Simulation summary

At the r²SCAN+rVV10 level, InCr3VTe8 in No. 160 (remark: has imaginary modes; without LO-TO splitting) shows an ω_max(Γ) of 236 cm^-1.